Computed values

Q: What does r²SCAN give for SrYIn4 [I-4m2, No. 119]?
A: The ΔH_f is -0.5 eV atom⁻¹.

Task: estimate the r²SCAN result for In6N2P2SbAs [P1, No. 1].
Answer: cell length a 6.973 angstrom, lattice parameter b 6.976 angstrom, cell length c 7.052 angstrom, density 5.746 g/cm^3 and average nearest-neighbour interatomic distance 2.336 angstrom

Task: estimate the optB88-vdW result for Mg6SO3Se2 [P1, No. 1] (ε_biax = +3% in the (100) plane, all other strains zero).
Answer: calculated min. direct gap 1.607 eV

Task: estimate the PBEsol result for MgHgTe2 [I-42d, No. 122].
Answer: calculated min. direct gap 0.780 eV